DFT results

Formula; Space group; Case; Functional; Remark; Result
MoAl4; Immm; -; PBEsol; -; "electronic DOS in a window of about ±0.2 eV centered on the Fermi energy 0.505 states/eV per atom; electron spin polarization in an energy window around E_F -6.67 %; maximum local spin moment 0.344 Bohr magnetons"
trigonal Al1 In4 N6 Sc1; P3m1, #156; -; HSE06; -; calculated lowest direct bandgap 1.729 eV
cubic Al2 Mo1; Fm-3m, #225; -; r2SCAN; -; ΔH_f 0.44 eV atom⁻¹
3R-molybdenum disulphide; R3m, #160; +2.25% biaxial strain in the (0001) plane, other dimensions held; HSE06@PBE; -; calculated energy gap 1.05 eV
tetragonal C1 N1 Ti2; P4/mmm, #123; +1.5% biaxial strain in the (100) plane; GFN1-xTB (tight binding); -; volume 9.7 A^3/atom
trigonal Mo1 P2 V1; P3m1, #156; -; LAK; doubtful: it includes the strain energy of another functional's geometry; ΔH_f -0.69 eV atom⁻¹
orthorhombic O8 Sn7 Zn1; Pmm2, #25; -0.5% biaxial strain in the (001) plane; LDA; -; orientationally averaged effective hole mass (harmonic average) 1.588 m₀
orthorhombic B3 N4 Sb1; Imm2, #44; -; LDA; doubtful: it includes the strain energy of another functional's geometry; ΔH_f -0.28 eV atom⁻¹